formula; symmetry; case; method; remark; result
(10-10) Y3PtAl3Si2 surface; P-62m; 5.9 Å slab; HSE12; doubtful: it includes the strain energy of another functional's geometry; surface energy σ 1.31 J/m²
Pt7Pd2; P-31m; -; PBEsol; -; softest optical mode frequency at q = 0 (negative if unstable) 73.61 1/cm